DFT results

BaSrCa2Se8 [#89] by M08-SO -> computed smallest direct gap 3.833 eV
ordered BCl1.5I1.5 [#174] by PBEsol+D3(BJ) -> mean electron mass 1.87 m_e
SrNiCuSi [#186] by MACE-MPA-0 (machine-learned potential) (remark: without LO-TO splitting) -> top optical phonon 327 cm-1
C7H4Cl2Se [#11] by r2SCAN+D3(BJ)-ATM (remark: doubtful) -> mean electronic relative permittivity 4.313, long-wavelength refractive index (mean over directions) 2.077
NbIrCu4 [F-43m] by PET-OMat-S (machine-learned potential) -> energy of formation -0.11 eV/atom
Gd3YCd12 [#187] by DFT-PBEsol -> volume 22.7 Å³/atom
Ti4NO [I41md] by vdW-DF2 -> density of states within about 0.4 eV of the Fermi level 0.667 states/eV per atom
PbMgSn3Se2Te3 [Amm2], -0.5% biaxial strain in the (001) plane by DFT-r2SCAN (remark: doubtful) -> energy relative to the unstrained cell 0.631 meV/atom
SmCoGe [#129] by PET-OMat-S (machine-learned potential) -> elastic constant C44 32.47 GPa, Poisson's ratio (Hill average) 0.286, longitudinal speed of sound in a polycrystal 3.797 km/s, transverse speed of sound in a polycrystal 2.079 km/s, elastic Debye temperature 257.5 K
In2Si2O7 [#227] by DFT-HSE06 -> computed smallest direct gap 4.297 eV
BaLuFe2O5 [P4/mmm] by HLE17 -> density of states within about 0.2 eV of the Fermi level 0.178 states/eV per atom, spin polarisation near the Fermi level -50.69 %, largest spin moment on one atom 3.754 μB
ordered MgS0.125Se0.875 [#156], -4.5% biaxial strain in the (0001) plane by revPBE0 -> computed band gap 4.40 eV